Computed values

Formula	Symmetry	Method	Result
ThCr2Si2-type RbCo2Se2	-	DFT (r2SCAN)	formation energy -0.60 eV atom⁻¹
MgZrI4	P3m1	r²SCAN+rVV10	ρ 5.34 g/cm³; ΔE vs. competing phases 46 meV atom⁻¹; cohesive energy per atom 3.36 eV atom⁻¹